Computed values

HSE06, with faces that a learned potential relaxed and DFT didn't run on ilmenite-type ZnTiO3 (space group R-3) finished: formation energy of a 5 nm nanoparticle from MLIP-relaxed slabs (no DFT relaxation) = -2.431 eV/atom
r²SCAN+rVV10, with faces that a learned potential relaxed and DFT didn't run on stannite Cu2HgSnTe4 finished: formation energy of a 5 nm nanoparticle from MLIP-relaxed slabs (no DFT relaxation) = -0.056 eV/atom